Within r²SCAN+rVV10, LaRh$_2$(100) [Fd$\bar{3}$m] deposited on BaTiO$_3$(11$\bar{2}$0) [R3m] (remark: this method failed a lab check: work of separation) is found to have a work of separation of 1.34 J/m².
Within r²SCAN+rVV10, PrCuS2(110) on a CuAlTe2(103) substrate is found to have a work of separation of 0.559 J/m², a shortest distance across of 2.27 Å and an interface dipole of -0.769 eV.
Within r²SCAN+rVV10, Fm-3m LiBr(100) on R-3m KPrTe2(0001), fit 2 is found to have a work of separation of 0.164 J/m², a shortest distance across of 3.31 Å and an interface dipole of 0.461 eV.
Within r²SCAN+rVV10, MoC(10$\bar{1}$0) [P$\bar{6}$m2] deposited on BaTiO$_3$(100) [P4mm] (remark: this method failed a lab check: work of separation) is found to have a work of separation of 1.39 J/m².
Within r²SCAN+rVV10, AlN(11$\bar{2}$0) [P6$_3$mc] deposited on AlGa$_3$N$_4$(010) [Cm] [wurtzite (11-20)] is found to have a work of separation of 4.84 J/m², a shortest distance across of 1.88 Å and an interface dipole of -0.324 eV.
Within r²SCAN+rVV10, HfH$_2$(112) [I4/mmm] deposited on TiC(100) [Fm$\bar{3}$m] is found to have a work of separation of 2.47 J/m², a shortest distance across of 2.20 Å and a contact potential of -1.27 eV.
Pnma SrGd2O4(001) on I4/mmm Sr2TiO4(110) was studied in r²SCAN+rVV10, where its work of separation equals 1.36 J/m², its shortest distance across equals 1.90 Å and its interface dipole equals -0.155 eV.
Within r²SCAN+rVV10, Pb$_2$ZrTiO$_6$(100) [I4mm] [perovskite (110)] deposited on PbTe(110) [Fm$\bar{3}$m] is found to have a work of separation of 0.631 J/m², a shortest distance across of 2.31 Å and an interface dipole of -0.957 eV.
Within r²SCAN+rVV10, MoTe$_2$(0001) [P6$_3$/mmc] deposited on Li$_2$O(111) [Fm$\bar{3}$m] is found to have a work of separation of 0.311 J/m², a shortest distance across of 3.00 Å and an interface dipole of 0.529 eV.
Nb$_5$Se$_4$(110) [I4/m] deposited on GdTaO$_4$(11$\bar{1}$) [P2/c] was studied in r²SCAN+rVV10 (remark: this method failed a lab check: work of separation), where its work of separation equals 0.974 J/m².
Th(111) [Fm$\bar{3}$m] deposited on TiSi$_2$(001) [Fddd] was studied in r²SCAN+rVV10, where its work of separation equals 2.92 J/m², its shortest distance across equals 2.80 Å and its contact potential equals -0.0243 eV.
BaS$_3$(100) [P$\bar{4}$2$_1$m] deposited on TaON(11$\bar{1}$) [P2$_1$/c] was studied in r²SCAN+rVV10, where its work of separation equals 0.771 J/m², its shortest distance across equals 2.51 Å and its interface dipole equals -0.259 eV.
Within r²SCAN+rVV10, AgBr(110) [Fm$\bar{3}$m] deposited on Te$_3$SeO$_8$(001) [P$\bar{1}$] is found to have a work of separation of 0.290 J/m², a shortest distance across of 2.23 Å and an interface dipole of 1.07 eV.
Within r²SCAN+rVV10, P-4m2 HgCdTe2(001) [zincblende (100)] on P-4m2 CdZnTe2(100) [zincblende (110)] is found to have a work of separation of 0.216 J/m², a shortest distance across of 2.85 Å and an interface dipole of -0.152 eV.
C2/m Ni3Sn4(001) on F-43m ZnSe(100) was studied in r²SCAN+rVV10 (remark: this method failed a lab check: work of separation), where its work of separation equals 0.839 J/m².
Li(110) [Im$\bar{3}$m] deposited on YB$_{12}$(110) [Fm$\bar{3}$m], fit 2 was studied in r²SCAN+rVV10, where its work of separation equals 2.78 J/m², its shortest distance across equals 2.15 Å and its contact potential equals -2.07 eV.
Within r²SCAN+rVV10, CuAl$_2$(101) [I4/mcm] deposited on TaIrTe$_4$(001) [Pmn2$_1$] is found to have a work of separation of 0.714 J/m², a shortest distance across of 2.69 Å and a contact potential of 0.0535 eV.
Within r²SCAN+rVV10, SrTl(111) [Pm$\bar{3}$m] deposited on AgCoO$_2$(0001) [P6$_3$/mmc] (remark: this method failed a lab check: work of separation) is found to have a work of separation of 3.53 J/m².
Within r²SCAN+rVV10, I41/amd Sn(100) on C2/m Ni3Sn4(001), fit 3 is found to have a work of separation of 1.33 J/m², a shortest distance across of 2.55 Å and a contact potential of -0.369 eV.
Within r²SCAN+rVV10, Cu$_2$CdSiTe$_4$(001) [I$\bar{4}$2m] deposited on Bi$_2$O$_2$Se(101) [I4/mmm] is found to have a work of separation of 0.468 J/m², a shortest distance across of 1.92 Å and an interface dipole of 1.10 eV.
Within r²SCAN+rVV10, Cmcm CaTi2O4(001) on P4/nmm Ba2OTe(001) (remark: this method failed a lab check: work of separation) is found to have a work of separation of 0.541 J/m².
WSe$_2$(0001) [P6$_3$/mmc] deposited on CdSe(111)A [F$\bar{4}$3m] was studied in r²SCAN+rVV10, where its work of separation equals 0.334 J/m², its shortest distance across equals 3.25 Å and its interface dipole equals -0.244 eV.
Within r²SCAN+rVV10, CeO$_2$(110) [Fm$\bar{3}$m] deposited on CuBSe$_2$(101) [I$\bar{4}$2d] is found to have a work of separation of 0.943 J/m², a shortest distance across of 1.84 Å and an interface dipole of -1.70 eV.
Within r²SCAN+rVV10, LaMg(100) [Pm$\bar{3}$m] deposited on ZrSiSe(001) [P4/nmm] is found to have a work of separation of 1.60 J/m², a shortest distance across of 2.93 Å and a contact potential of -2.39 eV.